Compound	Symmetry	System	Method	Remark	Result
TiMoS3Se	P3m1	neutral S-on-Mo antisite, 24-atom cell	GFN1-xTB (tight binding)	doubtful: it relaxed to a cell whose proportions differ from the given one's by over 8%	density of states within about 0.4 eV of the Fermi level 0.601 states/eV per atom
Co2ZrSi2	No. 69	under -1% of biaxial strain in the (110) plane (on the ordered crystal's own axes)	DFT-r2SCAN	-	density of states within about 0.4 eV of the Fermi level 0.497 states/eV per atom
SnGe4C	No. 156	neutral Vac_Ge defect (next to 4 Ge), 24-atom cell	DFT (LDA)	-	density of states within about 0.4 eV of the Fermi level 0.265 states/eV per atom
Cd3S2Se	No. 139	As_S defect, 25% As	PBE+D3(BJ)	-	density of states within about 0.4 eV of the Fermi level 0.324 states/eV per atom
HfSnSe3Te	No. 156	Cl_Se defect (site 1 of 3), 16.7% Cl	DFT-r2SCAN	-	density of states within about 0.4 eV of the Fermi level 0.237 states/eV per atom
WVS2Se2	No. 156	neutral Va_W defect, 24-atom cell	PBE+D3(BJ)	-	density of states within about 0.4 eV of the Fermi level 0.558 states/eV per atom; spin polarisation near the Fermi level -7.94 %; net spin moment of the cell 2.827 μB; largest spin moment on one atom 0.602 μB
TiOsP	No. 157	neutral Vac_Os defect, 27-atom cell	SCAN	-	density of states within about 0.4 eV of the Fermi level 0.537 states/eV per atom
Pt3SSe5	No. 8	Sb_Se defect (site 5 of 5), 1 in 15	r2SCAN+D3(BJ)	doubtful: the average over energy may be far from the value at the Fermi level itself, and can even change the other way	density of states within about 0.4 eV of the Fermi level 0.198 states/eV per atom
CoNiSi4	No. 70	neutral Vac_Ni defect, 24-atom cell	DFT-PBE	-	density of states within about 0.4 eV of the Fermi level 0.253 states/eV per atom
ReO3	P6322	Nb substituting for Re, under +1.5% of biaxial strain in the (0001) plane, 25% Nb	DFT-PBEsol	-	density of states within about 0.4 eV of the Fermi level 0.247 states/eV per atom
W3ZrS8	P-6m2	-	optB88-vdW	-	density of states within about 0.4 eV of the Fermi level 0.125 states/eV per atom
Rh2Bi	No. 225	neutral Vac_Bi defect, 24-atom cell	DFT-PBEsol	-	density of states within about 0.4 eV of the Fermi level 0.773 states/eV per atom
Si3GeSn2	No. 156	neutral Sn_Ge defect, 24-atom cell	DFT-PBEsol	-	density of states within about 0.4 eV of the Fermi level 0.055 states/eV per atom
B1 titanium monocarbide	-	-	rev-vdW-DF2	-	density of states within about 0.4 eV of the Fermi level 0.164 states/eV per atom
A15 triniobium tin	No. 223	neutral Vac_Nb defect, 32-atom cell	DFT-PBEsol	-	density of states within about 0.4 eV of the Fermi level 1.057 states/eV per atom
Pt3CuAl4	R3	neutral Cu vacancy, 32-atom cell	r2SCAN+SOC	doubtful	density of states within about 0.4 eV of the Fermi level 0.182 states/eV per atom